{"compound": "Al3 In1 P4", "space_group": "P-43m, no. 215", "system": "Au substituting for Al, ordered phase of the alloy", "method": "DD-RSH-CAM", "PL FWHM (300 K, hole capture, initial charge -2) [eV]": 0.25}
{"compound": "Al2 As1 Sb1", "space_group": "P-4m2, no. 115", "system": "Ge substituting for Sb, ordered phase of the alloy", "method": "HSE", "remark": "not converged with the cell's size; not checked against measurements", "FWHM at 300 K of the luminescence from electron capture by a centre of charge 0 [eV]": 0.30}
{"compound": "Cd1 Mg3 Te4", "space_group": "P-43m, no. 215", "system": "Sn substituting for Mg, ordered phase of the alloy", "method": "HSE", "FWHM at 300 K of the luminescence from electron capture by a centre of charge +1 [eV]": 0.33}
{"compound": "tausonite (SrTiO3)", "system": "Pt at an interstitial site", "method": "DD-RSH-CAM", "remark": "a lower state may be missing; a charge may not be stable; this method missed its lab check on levels", "FWHM at 300 K of the luminescence from electron capture by a centre of charge +3 [eV]": 0.73}
{"compound": "Al4 As1 Sb3", "space_group": "P-43m, no. 215", "system": "Ag substituting for Al, ordered phase of the alloy", "method": "DD-RSH-CAM", "FWHM at 300 K of the luminescence from electron capture by a centre of charge -1 [eV]": 0.21}
{"compound": "MgZnO2", "space_group": "Pmc21", "system": "Ru on Mg's site, an ordered alloy", "method": "DD-RSH-CAM", "PL FWHM (300 K, hole capture, initial charge 0) [eV]": 0.70}
{"compound": "Mg1 Se4 Zn3", "space_group": "P-43m, no. 215", "system": "As substituting for Zn, ordered phase of the alloy", "method": "DD-RSH-CAM", "PL FWHM (300 K, hole capture, initial charge 0) [eV]": 0.55}
{"compound": "Al1 In1 P2", "space_group": "P-4m2, no. 115", "system": "Ca substituting for In", "method": "HSE", "remark": "not checked against measurements", "FWHM at 300 K of the luminescence from electron capture by a centre of charge 0 [eV]": 0.32}
{"compound": "α-Ga2O3", "system": "Mn at an interstitial site", "method": "HSE", "remark": "a lower state may be missing; this method missed its lab check on levels", "PL FWHM (300 K, hole capture, initial charge +2) [eV]": 0.83}
{"compound": "GaAlSb2", "space_group": "P-4m2", "system": "Pt on Al's site, an ordered alloy", "method": "DD-RSH-CAM", "remark": "may be too deep", "FWHM at 300 K of the luminescence from electron capture by a centre of charge 0 [eV]": 0.21}
{"compound": "InAl3As4", "space_group": "P-43m", "system": "Si on As's site, an ordered alloy", "method": "DD-RSH-CAM", "remark": "not converged with the cell's size; this method missed its lab check on levels", "FWHM at 300 K of the luminescence from electron capture by a centre of charge 0 [eV]": 0.30}
{"compound": "MgZnSe2", "space_group": "P-4m2", "system": "interstitial Ta, an ordered alloy", "method": "DD-RSH-CAM", "remark": "a lower state may be missing; this method missed its lab check on levels", "PL FWHM (300 K, hole capture, initial charge +1) [eV]": 0.45}